Crystal; Symmetry; Case; Theory; Remark; Result; measured
InSbSeTe2; R3m, no. 160; -4.5% biaxial strain in the (0001) plane; PBE+D3(BJ); -; volume per atom 27.8 Å³ per atom; -
Sr2InPO6; P4/mmm, no. 123; -; MACE-MPA-0 (machine-learned potential); -; "shear modulus (VRH average) 76.34 GPa; VRH Young's modulus 189.0 GPa; elastic stiffness c11 235.2 GPa; elastic stiffness c12 77.68 GPa; elastic stiffness c13 59.25 GPa; elastic stiffness c33 221.6 GPa"; -
rutile HfO2; -; -; r2SCAN; -; direction-averaged optical dielectric constant 4.368; HfO2 (phase not stated): electronic permittivity 4 (refractive index squared)
Ge2Sb2Se2Te3; Cm; -; MACE-MPA-0 (machine-learned potential); without LO-TO splitting; ω_max(Γ) 180 1/cm; -
Tl3AsS3; R3m; +6.75% shear strain between [0001] and [11-20]; PBE; -; hole conductivity effective mass (directional harmonic mean) 0.377 mₑ; -
GaAl2P3; P3m1, no. 156; -; RPBE; -; electron effective mass m* 0.34 mₑ; -
SnCdO2; Cm, no. 8; -1% biaxial strain in the (010) plane; rev-vdW-DF2; doubtful: the gap is so narrow that the bands may be crossed or inverted; calculated minimum vertical band gap 0.767 eV; -
W3MoIr2Cu2; Pm, no. 6; +3% biaxial strain in the (010) plane; SevenNet-l3i5 (machine-learned potential); -; volume per atom 15.2 Å³ per atom; -
Ag2GaAlS4; Fmm2, no. 42; -; r²SCAN+rVV10; -; volume per atom 21.0 Å³ per atom; -
lithiated spinel LiNiO2; -; -; PBEsol; -; magnetic moment 0.25 μB/atom; -
WSnS4; Imma; -; LDA; -; DOS within ~0.4 eV of E_F 0.384 states/eV per atom; -
Fe2Pt3Ni; P2/m, no. 10; +3% shear strain between [001] and [010]; PBEsol; -; magnetic moment 1.30 μB/atom; -